{"formula": "(0001) slab in vacuum with 7 cation layers cleaved from bulk wurtzite AlN (space group P6_3mc)", "case": "2×2 cell, with 3 × (OH⁻ added on the positive face and H⁺ added on the negative face), doped with 1 Ga for Al per 33 Å² cell, dopants in the outermost cation layer at the polarization's positive face", "xc": "one-shot HSE06 on r2SCAN+rVV10 orbitals and geometries", "remark": "not checked against measurements", "solution energy (taking up wurtzite GaN and giving off wurtzite AlN) [eV per Ga]": 0.076}